Computed values

| crystal | case | theory | remark | result |
|---|---|---|---|---|
| Cl interstitial in low-density amorphous InGaZnO4 (4.75 g/cm³) | mean of the values at the individual sites | HSE06 (relaxed in HSE06) | a learned potential made the glass; not checked against measurements; a lower hop is often missed; one hop doesn't show how mobile it is | lowest single-jump migration energy of Cl (charge -1) 0.82 eV |
| interstitial O in amorphous Ga-Zn oxide (Ga:Zn = 2:1) | mean over sites | DD-PBE0 | a learned potential made the glass; not checked against measurements; a lower hop is often missed | lowest single-hop barrier (charge -2, the spare oxide ion moves on) 1.01 eV |
| Cl interstitial in amorphous In-Ga-O (In:Ga = 2:1) | mean of the values at the individual sites | DD-PBE0 | a learned potential made the glass; not checked against measurements; a lower hop is often missed; one hop doesn't show how mobile it is; the sites that gave a value needn't be typical | lowest single-jump migration energy of Cl (charge -1) 1.28 eV |
| an O vacancy holding one H in amorphous In-Al oxide (In:Al = 2:1) | mean over sites | DFT-HSE06 | a learned potential made the glass; not checked against measurements | minimum barrier for a single hop converting M–H to hydroxyl, q = +1 1.10 eV |
| interstitial H in amorphous SnO2 | mean over sites | HISS | a learned potential made the glass; not checked against measurements; only 4 of 18 sites gave a value; in r2SCAN it would probably ionise first at some sites; a larger cell would probably lower r2SCAN's barrier at some sites | minimum barrier for a single hop converting M–H to hydroxyl, q = -1 0.83 eV |